Simulation summary

compound; space group; functional; result
GaAlGe; #62; r2SCAN; "NN Al–Ge separation 2.57 angstrom; NN Ga–Ge separation 2.64 angstrom"
LaSnS; #129; HSE06; theoretical band gap with SOC 0.00 eV
CsMgNpF6; #74; r²SCAN+U; abs(m_spin) on Np (SOC) 3.36 μ_B
MgRh4; I4/m; r2SCAN; heat of formation -0.17 eV/atom